Calculated properties

a-SiO2, surface OH number density = 4.1 per nm², etch step (*O)3SiF + HCl(g) → (*O)2SiClF + *OH (HCl breaking the Si-O back bond), at a site where one Si atom starts bonded to F at 1.58, O at 1.60, O at 1.61, O at 1.63 Å, 1.45 nm² cell by transition-state theory on rev-vdW-DF2//r²SCAN+rVV10 (remark: r2SCAN+rVV10 missed its lab check on barriers; one patch of a glass that a learned potential made; one site of one small amorphous model; the reference surface relaxed to a lower form; the surface is metastable, as it has a lower form) -> log10 of the rate per vacant site in s⁻¹ for barrier crossing from the gas phase, 1 Torr and 25 °C -15.3, log10 of the rate per vacant site in s⁻¹ for barrier crossing from the gas phase, 1 Torr and 250 °C -7.8, log10 of the rate per vacant site in s⁻¹ for barrier crossing from the gas phase, 1 Torr and 600 °C -3.7, log10 of the rate coefficient in s⁻¹ for crossing the activation barrier from the adsorbed state, 25 °C -9.6, log10 of the rate coefficient in s⁻¹ for crossing the activation barrier from the adsorbed state, 250 °C -0.3, log10 of the rate coefficient in s⁻¹ for crossing the activation barrier from the adsorbed state, 600 °C 4.6
otherwise Cl-terminated Si(001)-(2×1), reaction GeH3CH3(g) → GeH2CH3* + H* (dissociative adsorption) at the two atoms of one dimer (bare Si and bare Si), 2.36 nm² cell by transition-state theory on rev-vdW-DF2//r²SCAN+rVV10 (remark: r2SCAN+rVV10 missed its lab check on barriers) -> log₁₀ of the rate of crossing the barrier from the gas, per free site, in s⁻¹, at p = 1 Torr and T = 600 °C 4.2, log₁₀ of the rate of crossing the barrier from the gas, per free site, in s⁻¹, at p = 1 Torr and T = 800 °C 3.8, log₁₀ of the rate of crossing the barrier from the gas, per free site, in s⁻¹, at p = 1 Torr and T = 1000 °C 3.6, lg(k/s⁻¹), adsorbed state → TS, at 400 °C 10.7, lg(k/s⁻¹), adsorbed state → TS, at 600 °C 11.2, lg(k/s⁻¹), adsorbed state → TS, at 800 °C 11.5
Si0.5Ge0.5(100)(2×1) with two H per dimer (one on each atom), etch step (*Ge)2(*SiH)GeH + NF2(g) → (*Ge)2(*SiH)Ge• + NHF2(g) (NF2• taking H), 1.22 nm² cell by transition-state theory on r²SCAN+rVV10 (remark: this method missed its lab check on barriers; one random arrangement of the alloy; semilocal DFT tends to lower or remove radicals' barriers) -> base-10 logarithm of the reaction rate in s⁻¹ per unoccupied site, starting from the gaseous reactant at 1 Torr and 25 °C 0.3, base-10 logarithm of the reaction rate in s⁻¹ per unoccupied site, starting from the gaseous reactant at 1 Torr and 250 °C 1.3, base-10 logarithm of the reaction rate in s⁻¹ per unoccupied site, starting from the gaseous reactant at 1 Torr and 600 °C 2.0, log₁₀[k(25 °C)/s⁻¹] for reaction from the adsorbed complex 8.4
a-Si3N4 surface at coverages of 4.3 nm⁻² for NH2 and 4.3 nm⁻² for NH, etch step (*N)3Si(NH2) + HF(g) → (*N)2SiF(NH2) + *NH (HF breaking the Si-N back bond, with a neighbouring group of the surface as the proton's relay), at the Si that starts bonded to N at 1.73, N at 1.73, N at 1.79 and N at 1.79 Å, whose 1.79 Å bond breaks, 1.16 nm² cell by transition-state theory on rev-vdW-DF2//r²SCAN+rVV10 (remark: r2SCAN+rVV10 missed its lab check on barriers; a higher saddle may lie on the way; its edge-sharing tetrahedra may be unusually reactive; one patch of a glass that a learned potential made; one site of one small amorphous model; the surface is metastable, as it has a lower form) -> base-10 logarithm of the reaction rate in s⁻¹ per unoccupied site, starting from the gaseous reactant at 1 Torr and 250 °C -2.8, base-10 logarithm of the reaction rate in s⁻¹ per unoccupied site, starting from the gaseous reactant at 1 Torr and 600 °C -1.1, log₁₀[k(25 °C)/s⁻¹] for reaction from the adsorbed complex -11.9, log₁₀[k(250 °C)/s⁻¹] for reaction from the adsorbed complex -1.8, log₁₀[k(600 °C)/s⁻¹] for reaction from the adsorbed complex 3.5